Simulation summary

LDA predicts that orthorhombic MoW2GeSi5 in Fmm2 (+1.6% (001) biaxial strain) (remark: doubtful) has an average DOS within approximately ±0.2 eV of the Fermi level of 0.092 states/eV per atom.
SevenNet-l3i5 (machine-learned potential) gives cubic GeRuSi in F-43m a mean atomic volume of 16.2 Å³/atom.
r2SCAN+rVV10 gives trigonal GaIn3Se2S2 in P3m1 a conduction-band effective mass of 0.14 m_0.
HSE06 gives tetragonal manganese thiogallate (MnGa2S4) in I-4 (FM ordering) a total magnetic moment per atom of 0.71 μB/atom.
PBEsol predicts that orthorhombic Ti2TaCo6Al3 intermetallic in Pmm2 ((001)-plane biaxial strain: +1.5%, cell clamped out of plane) has a total magnetic moment per atom of 0.05 μB/atom.
MACE-MPA-0 (machine-learned potential) predicts that monoclinic Al2Ga2N3P in Cm (uniaxially strained by +3.6% along [010]) has a strain energy of 8.268 meV/atom and a uniaxial stress (tension positive) of 5.406 GPa.
PBE gives orthorhombic yttrium indium gallium nitride YInGaN3 in Imm2 a volumetric mass density of 6.906 g/cc, an avg. NN distance r_NN of 2.231 Å, a unit-cell edge length a of 3.268 Å, a cell parameter along the b axis of 4.797 Å, a unit-cell edge length c of 9.676 Å and an average distance from the Ga site to its 6 nearest neighbors of 2.263 Å.
PET-OMAD-S (machine-learned potential) predicts that trigonal tungsten zirconium nitride W2ZrN3 in P3m1 has an elastic constant C11 of 273.9 GPa, an elastic constant C12 of 187.2 GPa, an elastic constant C13 of 206.1 GPa, an elastic constant C33 of 561.6 GPa and an elastic constant C44 of -2.67 GPa.
revTPSS predicts that monoclinic MnFePd3Pt3 intermetallic in P2/m has an average DOS within approximately ±0.2 eV of the Fermi level of 0.746 states/eV per atom, a spin polarisation near the Fermi level of -2.33 % and a largest local magnetic moment (spin contribution) of 3.771 μ_B.
PBEsol predicts that monoclinic ruthenium cobalt silicide RuCo3Si8 in C2/m has a mean atomic volume of 13.0 Å³/atom.
rSCAN predicts that O3-ScNaO2 in R-3m has a computed minimum vertical band gap of 5.198 eV.
PBEsol predicts that TiMoCN in Cm has an average DOS within approximately ±0.4 eV of the Fermi level of 0.390 states/eV per atom.
LAK gives ScSbO3 in R3m (remark: doubtful: it includes the strain energy of another functional's geometry) a ΔH_f of -2.68 eV/atom.
LDA gives tetragonal Ge3Si2C in I-4m2 a mean atomic volume of 17.5 Å³/atom.
MACE-MPA-0 (machine-learned potential) predicts that Sn3SSeTe in P3m1 has a mean atomic volume of 28.4 Å³/atom.
PET-MAD-S 1.6 (machine-learned potential) gives zinc-blende ZnO (+2% (111) biaxial strain) a lowest zone-center optical phonon frequency (negative if imaginary) of 372.2 cm-1.